Calculated properties

Compound; Space group; Case; Functional; Remark; Result
Al; Fm-3m, no. 225; freestanding 0.23-nm-thick (111)-oriented thin film, 1 atomic layer, 300 K, current along [10-1]; RPBE on rescaled r2SCAN geometries; not checked against measurements; "ballistic-limit G/W (chemical potential shift Δμ = -0.2 eV) 6.07 G₀/nm; ballistic-limit G/W (chemical potential shift Δμ = -0.1 eV) 6.30 G₀/nm; ballistic-limit G/W (chemical potential shift Δμ = +0.1 eV) 6.30 G₀/nm; ballistic-limit G/W (chemical potential shift Δμ = +0.2 eV) 6.13 G₀/nm"
MoSi2(10-11) surface reaction SiBrI3* → SiBrI2* + I* (hexagonal crystal structure, Si-terminated slab); -; -; harmonic transition-state theory on r2SCAN+rVV10//rev-vdW-DF2; the same calculation in rev-vdW-DF2 missed its lab check on barriers; "log10 k_fwd (s⁻¹) at 200 °C 6.7; log10 k_fwd (s⁻¹) at 300 °C 7.8; log10 k_fwd (s⁻¹) at 400 °C 8.6; log10 of the reactive uptake coefficient per gas-surface collision at T = 300 °C -3.8"
Cu; Fm-3m, no. 225; freestanding 1.86-nm-thick (111)-oriented thin film, 9 atomic layers, with 9 O atoms/nm² adsorbed in an ordered layer on the top face; DFT (r2SCAN); "magnetic here, unlike the bulk, perhaps spuriously; functionals differ widely on its moments"; Fermi-level DOS normalized per conductor atom 0.328 states/(eV atom)
interstitial H in non-crystalline Ga-Zn oxide of metal ratio Ga:Zn = 1:2; -; 156-atom sample no. 4; r2SCAN + transition-state theory; "a learned potential made the glass; the activation energy is too high, to judge by measurements"; "E_a(D) of the defect (q = +1, 100–400 °C) 1.26 eV; log10 of the pre-exponential factor of the diffusion coefficient in cm²/s, q = +1, from 100 to 400 °C -1.2"
bare Ru(0001); -; "reaction C6H15O3Si* + H2O → Si(nPr)(OMe)3 + OH* at a full inhibitor layer of trimethoxy(propyl)silane (bound by Si(nPr)(OMe)3 → SiC6H15O3* + ½ H2; 1.9 per nm²), 1.57 nm² cell"; r2SCAN+rVV10; this method missed its lab check on layers' densities and losses; "activation barrier relative to the adsorbed state 1.00 eV; transition-state energy relative to the separated reactants 0.54 eV; reaction energy from the separated reactants to the adsorbed products -0.65 eV; energy of the separated products relative to the separated reactants 0.65 eV; desorption energy E_des of the gas-phase product 1.30 eV"
alpha-quartz SiO2; P3221; C on O's site next to interstitial H, charge -1, C1 symmetry; RPBE at r2SCAN's lattice; -; C–H bond length at the defect 1.089 Å
monoclinic ZrO2 (P21/c) alloyed with Si at 6.25% of the metal sites; -; clamped to the polar phase's (001) plane at 0% biaxial strain, in its own lowest orientation, one quasi-random Zr30Si2O64 cell; DFT (PBEsol); not checked against measurements; "shortest lattice parameter of the pseudocubic cell 5.038 Å; intermediate edge length of the pseudocubic cell 5.290 Å; longest pseudocubic lattice constant 5.362 Å"
amorphous In-Ga oxide (In:Ga = 1:1); -; "O atom (neighbours In at 2.17 Å (which has 5 O), In at 2.20 Å (5 O), In at 2.31 Å (7 O), In at 2.33 Å (6 O); 3.06 Å from the defect) at an O vacancy (charge +1; the missing O was bonded to 3 In and 1 Ga; nearest metals In at 2.1 Å, In at 2.2 Å, In at 2.5 Å, Ga at 3.2 Å and Ga at 3.2 Å)"; HSE06 on r2SCAN geometries; "a learned potential made the glass; this form is never the stable one in HSE06"; "atomic s spin population ρ_s in the PAW sphere 0.006 electrons; atomic p spin population (PAW sphere) 0.031 electrons"
WSi2; I4/mmm, no. 139; off-center O on the W site; DFT (r2SCAN); not checked against measurements; "ΔE_f relative to the most stable O site (W-rich limit set by E_f = 0 for a native defect) 3.57 eV; ΔE_f relative to the most stable O site (Si-rich limit set by E_f = 0 for a native defect) 0.00 eV; relative formation energy of O (most stable site = 0) at chemical potentials midway between the two limits 0.00 eV"
the reaction CH2C(CH2)N* → CH2CN* + CH2* on Ni-terminated δ-Ni2Si(100) (axes b < a < c); -; -; RPBE//rev-vdW-DF2; not checked against measurements; surface reaction energy ΔE, each adsorbate in its own cell 0.22 eV
Mo in place of one Si atom in the top plane of the Si-terminated MnP-type RhSi(011) surface; -; axes b < a < c; rev-vdW-DF2; "this method missed its lab check on pure metals; magnetic, but relaxed without spin"; E_sub (Mo replacing Si, solid Mo and Si as references) 3.29 eV
bare Ir(111) surface; -; "C atom (bonded to 3 H and N; one of 2 alike) of intact adsorbed HNMe2, coverage 0.98 per nm²"; r2SCAN ΔSCF on r2SCAN+rVV10 geometries; not checked against measurements; "core-level C 1s binding-energy shift (relative to C bonded to 3 H and N in gaseous HNMe2, after adding the adsorbate-free surface's work function) -0.46 eV; initial-state part of the C 1s shift (relative to C bonded to 3 H and N in gaseous HNMe2, after adding the adsorbate-free surface's work function) 2.02 eV; final-state (screening) part of the C 1s shift (relative to C bonded to 3 H and N in gaseous HNMe2, after adding the adsorbate-free surface's work function) -2.48 eV"